crystal; symmetry; case; theory; remark; result
rutile TiO2 with 1 Al for Ti and 1 Ta for Ti in 8 formula units; -; lowest arrangement found, (110) film at -2% biaxial strain, space group Cm, the ideal rutile cell's axes a ≤ b; GGA-PBEsol; "the same calculation in PBEsol on the r2SCAN+rVV10 structure missed its lab check; for one orientation of the dopants"; "optical relative permittivity parallel to a 6.16; electronic dielectric constant ε_∞ along b 6.16; optical-frequency dielectric constant for E ∥ c 7.24"
ZnInGaO4; R3m, no. 160; Ca_Ga; HSE; -; "nearest-neighbour distance d_NN of Ca (neighbour: O), charge 0 2.12 Å; calcium displacement from the lattice site in the 0 charge state 0.04 Å; nearest-neighbour distance d_NN of Ca (neighbour: O), charge -1 2.14 Å; calcium displacement from the lattice site in the -1 charge state 0.05 Å"
Si(OSiH3)(OH)2-OH cluster model of SiO2 at the second transition state of Si–O cleavage by F⁻(aq); -; "3 further explicit waters, etchant at 1 mol/L, associative path; at this point: Si-O breaks and 2 H transfers"; B3LYP-D4/C-PCM; -; "silicon–oxygen separation along the bond to the leaving group 2.129 Å; modulus of the imaginary frequency ω_i 185 cm⁻¹"
isolated neutral Mg–Cs diatomic system; -; lowest state found, V(r)/(Z_1Z_2e²/4πε_0r); scalar-relativistic r²SCAN; not checked against measurements; "screening function at r = 3 Å 0.000192; screening function at r = 3.25 Å 9.95e-05; screening function at r = 3.5 Å 1.56e-05; screening function at r = 3.75 Å -3.66e-05"